Simulation summary

formula & space group & case & observed & method & shear modulus G [GPa] & modulus of elasticity [GPa] \\
\hline
Ru1 Sc2 Zn3 & R$\bar{3}$m, No. 166 & - & - & r²SCAN & 56 & 146 \\
α-titanium & P6$_3$/mmc, No. 194 & - & shear modulus 45 GPa (298 K, annealed), Young's modulus 116 GPa (α, hcp, annealed) & r²SCAN & 54 & 139 \\
TiMn & Pm-3m & no spin & - & r²SCAN & 59.2 & 161 \\
rhenium monosilicide (ReSi) & P2$_1$3, No. 198 & - & - & r²SCAN & 99 & 265 \\
Al1 Ge3 Ni4 & Cm, No. 8 & - & - & r²SCAN & 72 & 187 \\
Bi2 Te1 Tl1 & P4/mmm, No. 123 & - & - & r2SCAN+rVV10 & 14 & 38 \\
Bi1 C1 Zr3 & Cmcm, No. 63 & - & - & r²SCAN & 65 & 166 \\
VCu & P4/nmm & - & - & r²SCAN & 70 & 185 \\
Ca5 Ge1 Si2 & I4/mcm, No. 140 & - & - & r²SCAN & 31 & 75 \\
Ca11 Cu4 In9 & Cmmm, No. 65 & - & - & r²SCAN & 24 & 60 \\
Y2Ru3Ge5 & Ibam & - & - & r²SCAN & 76 & 196 \\
CaGeN2 & I-42d & - & - & r2SCAN+rVV10 & 55 & 145 \\
As1 In2 Te1 & P4/mmm, No. 123 & - & - & r²SCAN & 34 & 86 \\
Cr2 Zr1 & Cmcm, No. 63 & - & - & r²SCAN & 47 & 118 \\
Nb5Te4 & I4/m & - & - & r²SCAN & 31 & 79 \\
B1 Cd1 Ga1 O4 & Ccc2, No. 37 & - & - & r²SCAN & 27 & 76 \\
As1 Ni1 Sc2 & P2$_1$/m, No. 11 & - & - & r2SCAN+rVV10 & 63 & 157 \\
La2CuBi4 & P-4m2 & - & - & r²SCAN & 31 & 78 \\
Li1 O6 Ti3 & C2/m, No. 12 & - & - & r²SCAN & 84 & 211 \\
eta-Hf$_3$N$_2$ & - & - & - & r²SCAN & 152 & 371 \\
C1 Nb1 Zr3 & C2/m, No. 12 & - & - & r²SCAN & 67 & 173 \\
In3 N2 Sc7 & I4/mmm, No. 139 & - & - & r²SCAN & 49 & 126 \\
Sn4SbSe7 & Cm & - & - & PBEsol & 15 & 40 \\
Bi8 S3 & R$\bar{3}$m, No. 166 & - & - & r2SCAN+rVV10 & 19 & 49 \\